BaPbHf2O6 (space group P4/mmm, #123); MACE-MPA-0 (machine-learned potential); GH 90.05 GPa; VRH Young's modulus 229.3 GPa; single-crystal elastic constant C11 308.9 GPa; single-crystal elastic constant C12 101.7 GPa; single-crystal elastic constant C13 96.04 GPa; single-crystal elastic constant C33 309.0 GPa
PtAg3 (space group Pm-3m), +2.25% biaxial strain in the (001) plane, other dimensions held; GGA-PBEsol; mean distance to the closest neighbouring atom 2.866 Å; shortest Ag–neighbor distance in the first coordination shell 2.866 Å; longest center-to-vertex distance in the Ag coordination polyhedron 2.898 Å
FeCo2Ge (space group Fm-3m, #225), lattice fixed to that of FeCo2In; GGA-PBE; average electron speed at the Fermi level 6.416 10⁵ m/s; maximum atom-resolved spin moment 3.157 Bohr magnetons
Ti4GeSi7 (space group C2), +3% uniaxial strain along [001], other dimensions held; PET-OMat-S (machine-learned potential); energy relative to the unstrained structure 10.68 meV/atom; uniaxial tensile stress (negative in compression) 7.583 GPa